DFT results

## Co₃NiSi₈ (C2/m), +3% biaxial strain in the (100) plane
DFT-PBEsol results
a: 12.27 Å
cell length b: 3.877 Å
lattice parameter c: 6.714 Å
density: 4.869 g cm⁻³
mean NN distance: 2.300 Å
shortest Co–neighbor distance in the first coordination shell: 2.281 Å

## AlB2-type TiB2 (P6/mmm), at 16 GPa
DFT-PBEsol results
a: 2.970 Å
lattice parameter c: 3.113 Å
density: 4.851 g cm⁻³
mean NN distance: 1.915 Å
shortest B–neighbor distance in the first coordination shell: 1.715 Å
longest B–neighbour distance in the first coordination sphere: 1.715 Å
experiment: TiB2 (hexagonal, P6/mmm) at ambient pressure: a = 3.03, c = 3.22 Å; TiB2 (hexagonal, hP3, P6/mmm) at ambient pressure: density = 4.5 g/cm³